Simulation summary

At the HSE06 level, Mn substituting for Si in β-MoSi2 in P6222 (1 in 18) (remark: doubtful: it includes the strain energy of another functional's geometry) shows a ΔE_sub of 1.1 eV.
According to vdW-DF2, Pd substituting for Ni (8-fold site) in Y2Ni3TiGe4 in P-4m2 (1 in 12) (remark: doubtful: it includes the strain energy of another functional's geometry) has a ΔE_sub of -0.4 eV.
According to HSE06, C incorporated on the Se sublattice in chalcopyrite silver aluminum selenide (substitution level 1/16) has a ΔE_sub of 5.3 eV.
At the PBEsol level, Pd incorporated on the In sublattice in A15 Nb3In (substitution level 1/8) (remark: doubtful) shows a ΔE_sub of -0.6 eV.
According to PBEsol, S incorporated on the O sublattice in scandium oxyfluoride in Pnma (substitution level 1/16) has a ΔE_sub of 4.7 eV.
At the HSE06 level, O substituting for S in Cu2ZnSnS4 in I-4 (1 in 16) (remark: doubtful: it includes the strain energy of another functional's geometry) shows a ΔE_sub of -0.5 eV.
At the r²SCAN level, Zn incorporated on the Cu sublattice (site 3 of 3) in Cu9 La1 Sr2 in C2/m (substitution level 1/27) shows a ΔE_sub of -0.3 eV.
At the PBEsol level, Zn incorporated on the In sublattice in Au3 Bi2 In1 in C2/m (substitution level 1/6) shows a ΔE_sub of 0.5 eV.
At the PBEsol level, S incorporated on the O sublattice (site 2 of 3) in Cs1 H3 Li2 O3 in P21/m (substitution level 1/12) shows a ΔE_sub of 2.2 eV.
At the PBEsol level, Ti incorporated on the Ga sublattice in Ga2 Se2 Te1 in I41md (substitution level 1/16) shows a ΔE_sub of 0.0 eV.
At the r²SCAN level, Al incorporated on the Pb sublattice in Ca1 Pb4 S5 in I4/m (substitution level 1/12) shows a ΔE_sub of 0.4 eV.
According to r²SCAN, Ge incorporated on the Sn sublattice in stannite-type Cu2HgSnTe4 (substitution level 1/4) has a ΔE_sub of 0.4 eV.
According to PET-OMAD-S (machine-learned potential), As incorporated on the Si sublattice (site 2 of 3) in ordered Ge0.4Si0.6 in I-4m2 (substitution level 1/18) has a ΔE_sub of 0.4 eV.
At the HSE06 level, Zn incorporated on the Pb sublattice in rock-salt lead telluride (substitution level 1/16) (remark: doubtful: it includes the strain energy of another functional's geometry) shows a ΔE_sub of 0.5 eV.
At the rev-vdW-DF2 level, Ge incorporated on the Au sublattice in purple plague (AuAl2) (substitution level 1/8) (remark: doubtful: it includes the strain energy of another functional's geometry) shows a ΔE_sub of 1.5 eV.
At the PET-OMat-S (machine-learned potential) level, Rh incorporated on the vanadium sublattice (12-fold site) in Se4 V5 in I4/m (substitution level 1/15) (remark: doubtful: it relaxed to a cell whose proportions differ from the given one's by over 8%) shows a ΔE_sub of 0.9 eV.
At the r²SCAN level, Cd incorporated on the Zn sublattice (site 6 of 6) in zinc oxide in P3m1 (substitution level 1/18) shows a ΔE_sub of 1.1 eV.
According to SevenNet-0+D3(BJ) (machine-learned potential), Nb substituting for Zn in ilmenite-type ZnSnO3 in R-3 (1 in 8) has a ΔE_sub of -0.8 eV.
At the HSE06 level, Cd incorporated on the Cu sublattice in Al3 Cu2 in P-3m1 (substitution level 1/12) shows a ΔE_sub of 2.0 eV.
According to vdW-DF-cx, Se incorporated on the Te sublattice (3-fold site) in Sb4 Te3 in R-3m (substitution level 1/12) (remark: doubtful: it includes the strain energy of another functional's geometry) has a ΔE_sub of -0.1 eV.
At the LDA level, S incorporated on the P sublattice in NaCl-type plutonium monophosphide (substitution level 1/16) shows a ΔE_sub of -1.7 eV.
According to r2SCAN+rVV10, Mn incorporated on the vanadium sublattice in tetragonal scheelite bismuth vanadate (substitution level 1/4) has a ΔE_sub of 3.8 eV.
According to r²SCAN, Ca incorporated on the Ga sublattice in SC16 gallium arsenide in Pa-3 (substitution level 1/16) has a ΔE_sub of -0.6 eV.
At the r²SCAN level, F substituting for O (next to 4 Gd) in Gd2Ti2O7 in Fd-3m (1 in 28) shows a ΔE_sub of 1.2 eV.